HSE06 gives B on C's site next to a vacancy of C in 3C-SiC (F-43m) (3C polytype, charge 0, spin 1/2, about Cs symmetry, nucleus: Si with 3 C at 1.86 to 1.91 Å, 3.19 Å from the atom with the most spin, mean of 2 alike) (remark: the isotropic part lacks core polarization) a principal ²⁹Si hyperfine value (smallest in size) of -94.8 MHz, a principal ²⁹Si hyperfine value (middle in size) of -97.3 MHz and a principal ²⁹Si hyperfine value (largest in size) of -144 MHz.